Computed values

When amorphous silicon-nitrogen (70 at.% Si and 30 at.% N, density 2.320 g/cm³) is calculated with r2SCAN (remark: a learned potential made the glass), the static dielectric constant is 13.2.